Computed values

Calculations on the (100) surface plane of Cs₄SnF₃ [I4̄3m] with r²SCAN yield a semi-local DFT ionization potential (IP) of 2.31 eV and an electron affinity (semilocal DFT) of -0.01 eV.
Calculations on W₃₅C₃₇ [P3m1] with r²SCAN yield a modulus of rigidity of 277 GPa and an E of 674 GPa.
Calculations on V2O5 [P4/nmm] with r2SCAN+U yield a K0 of 51 GPa. Experiment gives V2O5 (Pmmn) a bulk modulus of 50 GPa.
With r²SCAN, we obtain for Ge₃₁As₁₂ [R32] a modulus of rigidity of 31 GPa and an E of 76 GPa.
With HSE, we obtain for Ruddlesden–Popper Sr₃Ti₂O₇ a ΔEf of -3.2 eV per atom.
Calculations on a neutral O vacancy (V_O) in CaMg₃O₄ [R3̄m] with r2SCAN with the RPA's correction yield a RPA-corrected E_f(VX) for the most electronegative element X of 7.39 eV.
Calculations on K₃SiS₃ [C2/m] with HSE yield a ΔEf of -1.3 eV per atom.
Calculations on InSb₃O₆(PO₄)₂ [R3̄m] with rev-vdW-DF2 yield a calculated energy gap of 1.9 eV.
With r²SCAN, we obtain for RaMg₂Sb₂ [P3̄m1] (elements: metals) (remark: another defect is cheaper) a lowest energy change on exchanging the positions of two dissimilar atoms of 3.26 eV.
Calculations on Pt₂GaGe₂ [P6₃/mmc] with r²SCAN yield a K0 of 139 GPa.
Calculations on ScHf5O11(OH) [P21/c] with r²SCAN yield a density of 8.97 g/cm3, a decomposition energy ΔEd (compound minus competing phases) of 13 meV/atom and an E_coh of 7.38 eV per atom.
Calculations on SbPS3 [P21/c] with r2SCAN+rVV10 yield a modulus of rigidity of 14 GPa and an E of 33 GPa.